Calculated properties

[scalar-relativistic Hartree-Fock] osmium–thallium neutral-atom pair in isolation, ΔE = E_pair − ΣE_atom, lowest electronic state identified (remark: not checked against measurements): potential energy of interaction with the atoms 0.45 Å apart = 8075.3 eV, potential energy of interaction with the atoms 0.5 Å apart = 5595.8 eV, potential energy of interaction with the atoms 0.6 Å apart = 2895.8 eV, potential energy of interaction with the atoms 0.7 Å apart = 1617.7 eV, potential energy of interaction with the atoms 0.8 Å apart = 944.3 eV, potential energy of interaction with the atoms 0.9 Å apart = 570.3 eV
[scalar-relativistic CCSD(T)] an isolated pair of neutral Ta and Pb atoms, lowest electronic state found, relative to the separate atoms (remark: not checked against measurements; lacks spin-orbit coupling, which matters here; less sure, as one determinant describes the pair poorly): potential energy of interaction with the atoms 1.6 Å apart = 27.83 eV
[scalar-relativistic LDA] lanthanum–lead neutral-atom pair in isolation, ΔE = E_pair − ΣE_atom, lowest electronic state identified (remark: not checked against measurements; lacks spin-orbit coupling, which matters here): potential energy of interaction with the atoms 2 Å apart = 5.212 eV, potential energy of interaction with the atoms 2.2 Å apart = 0.446 eV, potential energy of interaction with the atoms 2.4 Å apart = -1.811 eV, potential energy of interaction with the atoms 2.6 Å apart = -2.672 eV